Simulation summary

compound; space group; functional; remark; result
LiCuAl2S4 (lithium copper aluminum sulfide); I-4, #82; r2SCAN meta-GGA; -; volume 19 Å³ per atom
Ti4SiN2; P63/mmc, #194; r2SCAN meta-GGA; the magnetic order is undecided; net moment 0.1 μB per atom